Simulation summary

crystal; symmetry; method; remark; net spin moment [μB per atom]
LiNiAlBr6; P312; DFT (r2SCAN); the magnetic order is undecided; 0.2
Ta4Sb; P4/nmm; DFT (r2SCAN); -; 0.0
Cd26CuSe26Br; F-43m; DFT (r2SCAN); -; 0.0
Hf4AsN4Te; Pmma; DFT (r2SCAN); -; 0.0
Ga2Th2O7; Fd-3m; DFT (r2SCAN); -; 0.0
InBiTe; Pnma; r2SCAN+rVV10; -; 0.0
Ti3O; P6_222; DFT (r2SCAN); -; 0.0
In2AuAgTe4; I-42m; r2SCAN+rVV10; -; 0.0
Al7Mg16Cu6Tl3Se32; P-42m; DFT (r2SCAN); -; 0.0
Al3CaBO7; C2; hybrid DFT (HSE06); -; 0.0
Ni4ScGe; F-43m; DFT (r2SCAN); -; 0.0
BaVO5SeF; Pbca; DFT (r2SCAN); -; 0.0
Zn3Hf8Y2Ca3SrTe6; I4/mmm; DFT (PBEsol); -; 0.0
MoNi4Mg14LiO20; P2_1/m; r2SCAN+U; -; 0.0
RbBa3Te3Br; P4/mmm; r2SCAN+rVV10; -; 0.0
Ga2Au3Ni6; P-1; DFT (r2SCAN); the magnetic order is undecided; 0.2